Simulation summary

* Rb2CuPd2S4 (Pm, monoclinic): r²SCAN+rVV10 incompressibility 30 GPa
* BiMnO3 (P21/c): r²SCAN+U incompressibility 124 GPa
* B3NO6 (P1, triclinic): r2SCAN meta-GGA incompressibility 15 GPa
* Be4SiP4 (P-43m, cubic): r2SCAN meta-GGA incompressibility 104 GPa
* Cu8Cd2Fe4Sc2Sb2O21 (P1, triclinic): r²SCAN+U incompressibility 153 GPa
* Ni2Al6O11 (P-1, triclinic): r²SCAN+U incompressibility 217 GPa
* CrTi2O6 (P-42_1m, tetragonal): r²SCAN+U incompressibility 233 GPa
* FePd3Si2 (P2_1/m, monoclinic): DFT (PBEsol) incompressibility 198 GPa
* KBaMn4Cu2As5 (I4mm, tetragonal): r2SCAN meta-GGA incompressibility 38 GPa
* ScRhZnAl (F-43m, cubic): r2SCAN meta-GGA incompressibility 135 GPa
* V2MoIn (Fm-3m, cubic): r2SCAN meta-GGA incompressibility 151 GPa
* ZrNbFe4 (F-43m): r2SCAN meta-GGA incompressibility 149 GPa
* NaCa3Ni2Co2N4 (Cmm2, orthorhombic): DFT (PBEsol) incompressibility 105 GPa
* PtBe2B2 (Aea2): r2SCAN meta-GGA incompressibility 218 GPa
* Fe3Ni (Fm-3m, cubic): r2SCAN meta-GGA incompressibility 186 GPa
* Ir2MnSn (P4/mmm): r2SCAN meta-GGA incompressibility 213 GPa
* Os3O5(OH) (Pmn21): r2SCAN meta-GGA incompressibility 236 GPa
* Li4Pm2TlAl (R-3m): r2SCAN meta-GGA incompressibility 45 GPa
* CsCuTe3Se (P212121): r²SCAN+rVV10 incompressibility 18 GPa
* Nb2O3 (R-3): r2SCAN meta-GGA incompressibility 155 GPa
* NdMn3V4O12 (Im-3, cubic): r²SCAN+U incompressibility 216 GPa
* MnCo2As (I-4, tetragonal): r2SCAN meta-GGA incompressibility 135 GPa
* K2TiTaS4 (P6_3/mmc, hexagonal): r2SCAN meta-GGA incompressibility 69 GPa
* Mn5O8 (R-3, rhombohedral): r²SCAN+U incompressibility 161 GPa